DFT results

Within r²SCAN, a complex of a phosphorus atom occupying a carbon lattice site and a titanium atom occupying a silicon lattice site in 4H-silicon carbide (4H polytype, +1 charge state, at the C site with 4 Si neighbors at 1.89 Å and the Si site with 4 C neighbors at 1.88–1.89 Å) (remark: such values missed their lab check) is found to have an initial-state C 1s binding-energy shift from the perfect crystal (mean over 3 atoms 2.3 Å from the defect's centre) of 0.04 eV, an initial-state Si 2p binding-energy shift from the perfect crystal (mean over 3 atoms 2.9 Å from the defect's centre) of 0.33 eV, an initial-state C 1s binding-energy shift from the perfect crystal (mean over 4 atoms 3.4 Å from the defect's centre) of 0.36 eV, an initial-state C 1s binding-energy shift from the perfect crystal (one atom 3.5 Å from the defect's centre) of 1.37 eV, an initial-state Si 2p binding-energy shift from the perfect crystal (mean over 3 atoms 3.6 Å from the defect's centre) of 0.49 eV and an initial-state C 1s binding-energy shift from the perfect crystal (mean over 2 atoms 4.3 Å from the defect's centre) of 0.42 eV.